First-principles data

Within vdW-DF3-opt2, GaAgCs₂Cl₆ (Fm3̄m) (remark: doubtful: it includes the strain energy of another functional's geometry) is found to have a formation energy of -1.56 eV/atom.

fluorite-type RaF₂ was studied in r²SCAN+SOC, where its formation energy equals -4.07 eV/atom.

Cu₂LaP₂ (P4/nmm) was studied in HSE06 (remark: doubtful: it includes the strain energy of another functional's geometry), where its formation energy equals -0.81 eV/atom.

Zn₂Au₂LaBa (P3̄m1) was studied in r2SCAN, where its formation energy equals -0.66 eV/atom.

YScTa2Ir4Sb3P (Pm) was studied in PET-OMAD-S (machine-learned potential), where its formation energy equals -0.69 eV/atom.

Within BEEF-vdW, Al₉Ni₂Co₄ (R3) is found to have a formation energy of -0.48 eV/atom.

Within r2SCAN, IrTiGe (Pnma) is found to have a formation energy of -0.78 eV/atom.

Cu2ZnGeTe4 (I-42m) was studied in r2SCAN, where its formation energy equals -0.24 eV/atom.

Within rVV10, a sheet of Ta7Se12 (C2/m) (1 layer) is found to have a formation energy of -0.64 eV/atom.

Within HSE06, Cd₂Pb₈SeS₅Te₄ (Cm) is found to have a formation energy of -0.50 eV/atom.

Cu₂YLaSi₂ (P3̄m1) was studied in r2SCAN, where its formation energy equals -0.72 eV/atom.

Pt₂CoFe (Pmmm) was studied in PET-OMat-S (machine-learned potential), where its formation energy equals -0.17 eV/atom.

Within MS1, Al₈AuAgNi₂Sr₄ (Cm) (remark: doubtful: it includes the strain energy of another functional's geometry) is found to have a formation energy of -0.43 eV/atom.

Within SCAN, SiGe₃C₄ (Cm) (remark: doubtful: it includes the strain energy of another functional's geometry) is found to have a formation energy of 0.22 eV/atom.

Within LDA, In₄Au₄Ag₅Ni₃ (P4̄3m) (remark: doubtful: it includes the strain energy of another functional's geometry) is found to have a formation energy of -0.03 eV/atom.

Al₆Cu₃Ni₂Pt (I4mm) was studied in r2SCAN, where its formation energy equals -0.52 eV/atom.